First-principles data

Task: estimate the PBEsol result for tetragonal NaIn3As2S2 (space group P-4m2).
Answer: elastic stiffness c13 34.07 GPa, elastic stiffness c33 58.28 GPa, elastic stiffness c44 13.92 GPa, polycrystalline Poisson's ratio ν (Hill average) 0.343, longitudinal sound velocity vl (polycrystalline) 3.836 km s⁻¹ and transverse sound velocity vt of the polycrystalline aggregate 1.875 km s⁻¹

Task: estimate the RPA@r2SCAN result for orthorhombic B2PN (space group Cmm2) (ordered, space group Pmm2, 67% unlike pairs).
Answer: relative energy vs. Amm2 ordering 4.617 meV per atom

Task: estimate the RPA@r2SCAN result for rhombohedral tungsten cobalt platinum silicide (W2CoPtSi2) (space group R-3m).
Answer: E_f 0.41 eV atom⁻¹

Task: estimate the r2SCAN result for rhombohedral Nb2PtCo3 intermetallic (space group R-3m) (+2% axial strain along [1-100] at fixed cross-section).
Answer: density of electronic states g(E) within roughly 0.2 eV on either side of the Fermi level 1.433 states/eV per atom, E_strain 6.695 meV per atom and stress along the uniaxial loading direction (positive for tension) 8.061 GPa

Q: What does LDA give for rhombohedral GeSi8C (space group R3m)?
A: The density of electronic states g(E) within roughly 0.2 eV on either side of the Fermi level is 0.079 states/eV per atom.

Task: estimate the MS1 result for rhombohedral WSnS2Se2 (space group R3m) (1.5 GPa).
Answer: density of electronic states g(E) within roughly 0.2 eV on either side of the Fermi level 0.135 states/eV per atom

Q: What does PBEsol give for monoclinic SrPb2 intermetallic (space group P21/m)?
A: The mean distance d_avg of the 2 nearest atoms from the Pb site is 3.068 Å.

Q: What does r2SCAN give for tetragonal MnRh2Al4 intermetallic (space group P4/mmm)?
A: The mass density is 5.928 g/cm³, the mean nearest-neighbour distance is 2.539 Å, the a is 4.171 Å, the c-axis length is 5.936 Å and the mean distance d_avg of the 12 nearest atoms from the Al site is 2.767 Å.

Q: What does PET-OMat-S (machine-learned potential) give for tetragonal Ti2Mn2VNiAl2 (space group P-4m2) (remark: doubtful: it relaxed to a cell whose proportions differ from the given one's by over 8%)?
A: The E_f is -0.31 eV atom⁻¹.

Task: estimate the BLYP result for monoclinic MnCoFe2Ni2 intermetallic (space group P2/m) (lattice fixed to that of MnCoPt2Ni2).
Answer: net spin moment 1.89 μB/atom

Task: estimate the PBEsol result for trigonal indium manganese vanadium fluoride (InMnVF6) (space group P312) (uniaxially strained by -1.2% along [11-20]).
Answer: average volume per atom 16.4 Å3/atom

Task: estimate the r2SCAN result for trigonal In8N3As4Bi (space group P3m1).
Answer: mass density 6.280 g/cm³, mean nearest-neighbour distance 2.393 Å, a 4.050 Å, c-axis length 27.35 Å and mean distance d_avg of the 4 nearest atoms from the Bi site 2.872 Å

Task: estimate the HSE06 result for monoclinic Li2Ga2Se3Te (space group C2).
Answer: calculated energy gap 2.94 eV

Task: estimate the PBEsol result for tetragonal MoPt4 intermetallic (space group I4/m) (ε_biax = +1.2% in the (001) plane).
Answer: density of electronic states g(E) within roughly 0.2 eV on either side of the Fermi level 0.910 states/eV per atom, E_strain 5.079 meV per atom and average in-plane normal stress (+ tensile, − compressive) 4.509 GPa

Task: estimate the rVV10 result for monoclinic C6H7NS3 (space group P21/m).
Answer: average volume per atom 11.8 Å3/atom

Q: What does PET-OMAD-S (machine-learned potential) give for tetragonal rubidium potassium copper carbide (RbKCu2C4) (space group P-4m2) (2 GPa)?
A: The average volume per atom is 20.5 Å3/atom.

Q: What does EAM (force field) give for monoclinic FeCoPtNi intermetallic (space group P2/m)?
A: The G_VRH is 49.27 GPa, the isotropic Young's modulus in the Voigt–Reuss–Hill (VRH) scheme is 135.9 GPa, the polycrystalline Poisson's ratio ν (Hill average) is 0.379, the longitudinal sound velocity vl (polycrystalline) is 4.376 km s⁻¹, the transverse sound velocity vt of the polycrystalline aggregate is 1.931 km s⁻¹ and the elastic-constant Debye temperature TD is 286.8 K.

Experiment gives Co3B (Pnma) a saturation moment per atom of 0.84 μB (printed per 3d atom).
Task: estimate the PBEsol result for tetragonal cobalt boride (Co3B) (space group I-42m).
Answer: net spin moment 0.81 μB/atom

Q: What does PET-MAD-S 1.6 (machine-learned potential) give for triclinic Au5SbS4 (space group P-1)?
A: The bulk modulus is 39 GPa.

Task: estimate the r2SCAN result for Mg6InAl (space group P4/mmm).
Answer: density of electronic states g(E) within roughly 0.2 eV on either side of the Fermi level 0.368 states/eV per atom

Task: estimate the HSE06 result for NaAgBaFeV2O8 (space group P3m1) (+2% biaxial strain in the (0001) plane, other dimensions held).
Answer: E_strain 6.606 meV per atom and average in-plane normal stress (+ tensile, − compressive) 4.095 GPa

Q: What does PBEsol give for Ti2Nb3Ru5 (space group P4/mmm) (at 2.5 GPa)?
A: The average volume per atom is 14.8 Å3/atom.

Q: What does PET-OMat-S (machine-learned potential) give for hexagonal barium strontium iodide (Ba2SrI6) (space group P-62m) (uniaxially strained by -0.8% along [11-20])?
A: The E_strain is 0.163 meV per atom and the stress along the uniaxial loading direction (positive for tension) is -0.160 GPa.

Task: estimate the r2SCAN result for tetragonal Mo2B.
Answer: density of electronic states g(E) within roughly 0.2 eV on either side of the Fermi level 0.646 states/eV per atom